Calculated properties

formula  space group  case  theory  remark  formation energy [eV/atom]
TlCdInBr6  P312  -  r2SCAN  -  -1.14
K2AgNiBr6  R-3  -  PBEsol  -  -1.02
AgCuNiSn  Ama2  -  MACE-MPA-0 (machine-learned potential)  -  0.00
TiCrCo10  P1  -  PET-OMat-S (machine-learned potential)  -  -0.01
Fe5Ni6Ge  Immm  -  SevenNet-l3i5 (machine-learned potential)  -  -0.13
Mg3Zr4  I4/mmm  -  HSE06  doubtful: it includes the strain energy of another functional's geometry  -0.02
Sn4PtS3Se7  Cm  freestanding sheet, 1-layer slab  HSE06  doubtful: it includes the strain energy of another functional's geometry  -0.42
HfTi2V2N5  I4/mmm  -  optPBE-vdW  doubtful: it includes the strain energy of another functional's geometry  -1.54
Y4MnRe5Ni2Si8  I-42m  -  r2SCAN  -  -0.64
Ca2Ir2GaAl  C2/c  -  r2SCAN  -  -0.67
PdSiGe2P2  P1  -  BEEF-vdW  -  -0.15
distrontium cerate  Pbam  -  r2SCAN  -  -3.34
In3La2YGa3  Amm2  -  SCAN  doubtful: it includes the strain energy of another functional's geometry  -0.68
CsPbInBrCl5  P1  -  SevenNet-l3i5 (machine-learned potential)  -  -1.37
Ag6Cu  R-3  -  MACE-MPA-0 (machine-learned potential)  -  0.05
tetragonal sodium thioantimonate  P-421c  -  TM  doubtful: it includes the strain energy of another functional's geometry  -0.88
Y2ScC  C2/c  -  PET-OMAD-S (machine-learned potential)  -  -0.23
SnPt3S2Se6  Pm  freestanding sheet, 1-layer slab  MS-B86bl  doubtful: it includes the strain energy of another functional's geometry  -0.36
Ti5Rh4Pd  P4/mmm  -  SOGGA  doubtful: it includes the strain energy of another functional's geometry  -0.68
Nb2O3  C2/c  -  SevenNet-l3i5 (machine-learned potential)  -  -2.18
NbSn2Se2S4  C2/m  -  r2SCAN+D3(BJ)  -  -0.68
MnFe5Ni  R3m  -  MS0  doubtful: it includes the strain energy of another functional's geometry  0.17
ordered In0.8Al0.2P  I-4m2  -  LDA  -  -0.28
Pd5Au  C2/m  -  MACE-MPA-0 (machine-learned potential)  -  -0.03
Ta3VN4  P-6m2  -  SG4  -  -1.25
Na2BeGeCl6  R3  -  MACE-MPA-0 (machine-learned potential)  -  -1.50
CsKS  P4/nmm  -  PBEsol  -  -1.08
La6GeTe5  C2/m  -  PBEsol  -  -1.52
MgYbGa4  P-6m2  -  r2SCAN  -  -0.45
Mg5BeNiO8  Immm  -  r2SCAN  -  -2.48
ordered Ba0.5Sr0.25Ca0.25Se  P2/m  -  PET-MAD-S 1.6 (machine-learned potential)  -  -2.37
NaAcPo2  R-3m  -  HSE06  -  -1.39